First-principles data

crystal	symmetry	theory	ε″ (interband, 3 eV)	ε″ (interband, 5 eV)
Sc3OsC3	Cmcm	r2SCAN	13	8.1
Mg2Pd6P	Immm, #71	r2SCAN	9.2	5.6